| Crystal | Symmetry | System | Functional | Result |
|---|---|---|---|---|
| PbAt2 | R-3m | sheet, 1 layer | rev-vdW-DF2 | harmonic mean of the directional hole effective masses 1.027 m₀ |
| Ba2CaAu | P4/mmm | Cu substituting for Au, 1 in 8 | r2SCAN | energy of substitution 1.77 eV |
| InGa3Al2N6 | C2 | (100) surface, 14.4 Å film | LDA | EA 4.45 eV |
| Ti₃Mo₂Cu | No. 123 | - | BLYP | DOS near EF (about ±0.4 eV) 1.134 states/eV per atom |
| Zr₄FeCu₃ | No. 123 | - | EAM (force field) | G_VRH 44.26 GPa; VRH Young's modulus 118.0 GPa; C11 143.8 GPa; C12 104.6 GPa; C13 104.1 GPa; C33 148.1 GPa |
| Ti₆In₂N | No. 123 | - | PET-OMAD-S (machine-learned potential) | bulk modulus B0 123 GPa |
| Ca₂ZnNAs | No. 11 | - | HSE06 | shortest interatomic distance 1.917 Å |
| Fe₃Co₂Ni₃ | No. 99 | (110) face, 5.2-Å-thick slab | PBEsol | E_vac − EF 4.82 eV |
| V₆CrMo₃Al₂ | No. 107 | - | HSE06 | calculated band-gap energy 0.00 eV |
| AgSn₂Bi | No. 11 | - | PET-OMAD-S (machine-learned potential) | bulk modulus B0 60 GPa |
| Pd₃In | No. 221 | Be atom occupying an In lattice site (Be(In)), sublattice concentration 1/8 | optPBE-vdW | energy of substitution 1.41 eV |
| A15 Mo₃Sn | No. 223 | Y atom occupying a Mo lattice site (Y(Mo)), sublattice concentration 1/24 | PBEsol | energy of substitution 0.44 eV |
| Ru₃Pt₅ | No. 123 | - | PBEsol | calculated band-gap energy 0.00 eV |
| HfPdCuGa | No. 216 | (110) face, 8.8-Å-thick slab | PBEsol | specific surface energy 1.78 J m-2 |
| Sn₂TiO₄ | No. 135 | Sc atom occupying a Sn lattice site (Sc(Sn)), sublattice concentration 1/8 | r2SCAN | total spin magnetic moment of the cell 0.944 μ_B; maximum local spin moment 0.283 μ_B |
| Sr₂AuSb | No. 225 | (110) face, 13.7-Å-thick slab | r2SCAN+rVV10 | EA 2.75 eV |